First-principles data

According to r2SCAN, orthorhombic LaEuAl2O6 in Imm2, no. 44 has a V/N of 11 Å³ per atom.

At the r2SCAN level, K2Sc2TiS6 in C2/m shows an avg. Bader charge (K) of 0.83 e, an avg. Bader charge (Sc) of 1.87 e, an avg. Bader charge (Ti) of 1.93 e and an avg. Bader charge (S) of -1.22 e.

At the r2SCAN level, tetragonal Y5P4O in I4, no. 79 shows an elastic stiffness C16 of -4.6 GPa.

At the r2SCAN level, MgNiGe2 in Cmcm shows a spectral reflectance R(λ) at 450 nm of 55 %, a spectral reflectance R(λ) at 550 nm of 56 %, a spectral reflectance R(λ) at 633 nm of 59 % and a spectral reflectance R(λ) at 650 nm of 60 %.

According to r²SCAN+rVV10, rhombohedral Y2BiSb in R-3m, no. 166 (remark: metallic, and in good metals electrons carry most of the heat) has a r²SCAN Wiedemann-Franz electronic thermal conductivity κel at 300 K of 28 W m-1 K-1, a ratio of bulk modulus to shear modulus of 1.62, a longitudinal speed of sound of 4.06 km/s, a transverse acoustic velocity of 2.36 km/s, a mean sound speed of 2.62 km/s, a characteristic Debye temperature Θ of 250 K and a glass limit of κ_lat of 0.50 W m-1 K-1.

At the r2SCAN level, trigonal CaScNi2Ge2 in P-3m1, no. 164 shows an ε′(633 nm) of 6.2 and an imaginary permittivity ε″ at 633 nm of 16.

At the r²SCAN+U+rVV10 level, monoclinic Pb2MnSnBr8 in P2/m, no. 10 shows an electron density-of-states effective mass of 2.1 m_e, a 300 K effective density of conduction-band states NC of 7.9e+19 cm^-3, an energy of the next same-spin conduction band above the lowest conduction band of 0.04 eV, a hole effective mass of 1.1 m_e, a hole density-of-states effective mass of 1.8 m_e and an effective valence band density of states (300 K) of 5.9e+19 cm^-3.

At the r2SCAN level, monoclinic Ge13Si18P in Pm, no. 6 shows a mean atoms-in-molecules (AIM) basin volume for Ge of 22.7 Å³, a mean atoms-in-molecules (AIM) basin volume for Si of 19.5 Å³ and a mean atoms-in-molecules (AIM) basin volume for P of 25.7 Å³.